Within DFT-r2SCAN, Sc2CuAl3 (R-3m) is found to have a density of 3.81 g/cc, a ΔE vs. competing phases of -7 meV/atom, a cohesive energy Ec of 4.31 eV/atom and a density of states at the Fermi level of 0.66 per eV per atom.
Within DFT-r2SCAN, W4Mo5 (I4/mmm) is found to have a density of 14.24 g/cc, a ΔE vs. competing phases of 10 meV/atom, a cohesive energy Ec of 6.67 eV/atom and a density of states at the Fermi level of 0.44 per eV per atom.